r2SCAN gives takedaite (Ca<sub>3</sub>B<sub>2</sub>O<sub>6</sub>) a density ρ of 3.12 g/cc, an energy relative to competing phases of -52 meV per atom and a crystal binding energy relative to isolated atoms of 6.39 eV per atom. Measurements on Ca3B2O6 (R-3c) find a density of 3.11 g/cm³ (takedaite, calculated from cell, X-ray).
r2SCAN gives ZrSr<sub>3</sub>O<sub>5</sub> (space group Pnma) a calculated minimum direct energy gap of 3.76 eV.
r2SCAN+rVV10 predicts that the (110) surface of Cu2P (space group Fm-3m) has an E<sub>vac</sub> − E<sub>F</sub> of 4.71 eV.
r2SCAN predicts that V<sub>4</sub>YS<sub>8</sub> (space group P6<sub>3</sub>/mmc) has a shear modulus μ of 46 GPa and a Young's modulus (Y) of 113 GPa.
r2SCAN predicts that Ni5B3 (space group Pnma) has a density ρ of 7.89 g/cc, an energy relative to competing phases of 20 meV per atom, a crystal binding energy relative to isolated atoms of 5.50 eV per atom and an electronic density of states at the Fermi level N(E<sub>F</sub>) of 0.51 per eV per atom.
r2SCAN+rVV10 gives VOI (space group Pmmn) a mean atomic volume of 20.5 Å³/atom.
r2SCAN+DMFT at 600 K with a fixed double counting, paramagnetic gives La4Co5Ru (space group C2/m) (double counting: fixed, bands: r2scan, kelvin: 600) an E<sub>g</sub> (DMFT, paramagnetic) of 0.0 eV, a maximum single-axis long-lived local moment of the paramagnetic phase from DMFT of 0.54 μ_B and a maximum root-mean-square z component of the instantaneous local moment in DMFT of 1.51 μ_B.
a photovoltaic cell's simulation (drift-diffusion, with HSE06's gap and AMSET on r2SCAN's bands) gives HgBeTe2 (space group I-42d) (light: 638, lifetime: 1, gap: HSE06, bands: semilocal) a monochromatic cell efficiency η at 638 nm of 44.5 %, a V<sub>oc</sub> under 638 nm laser irradiation of 1.17 V, a short-circuit current per unit incident power under 638 nm laser illumination of 458 mA/W and a FF (laser, λ = 638 nm) of 83 %.
r2SCAN gives the (110) surface of Fe3Ge (space group I4/mmm) a specific surface energy of 1.94 J m⁻².
r2SCAN predicts that Ru<sub>2</sub>Cr (space group Cmcm) has a calculated bandgap energy of 0.00 eV.
r2SCAN predicts that a (113)-oriented Li<sub>15</sub>Mn<sub>4</sub>O<sub>13</sub>P<sub>7</sub> surface (space group P-42m) (remark: perhaps lowered by a distortion) has a specific surface energy of 1.28 J m⁻².
r2SCAN+U predicts that Ga<sub>2</sub>PtCoO<sub>6</sub> (space group P-1) has a density ρ of 7.62 g/cc and an energy relative to competing phases of 69 meV per atom.
r2SCAN+rVV10 predicts that In<sub>2</sub>GeS<sub>5</sub> (space group Imm2) has a calculated minimum direct energy gap of 1.55 eV.
r2SCAN gives ZnLiAs (space group P4/nmm) a shear modulus μ of 18 GPa and a Young's modulus (Y) of 49 GPa.
PBE0 gives BeB<sub>2</sub>O<sub>4</sub> (space group Pna2<sub>1</sub>) a net spin moment of 0.00 Bohr magnetons per atom.
r2SCAN gives Mo<sub>3</sub>AlO<sub>6</sub> (space group C2/m) a largest site-resolved magnetic moment of 1.05 μ_B and a magnetization of 0.00 T.